* rock-salt ThN (space group Fm-3m): DFT-r2SCAN plasma frequency ω_p 6.70 eV, root-mean-square Fermi velocity 7.54 ×10⁵ m/s, product of electrical resistivity ρ and carrier mean free path λ 9.04 ×10⁻¹⁶ Ω m²
* La3Ni2Ag4 (space group C2/m): DFT-r2SCAN average Bader volume of La 22.9 Å^3, average Bader volume of Ni 19.8 Å^3, average Bader volume of Ag 24.2 Å^3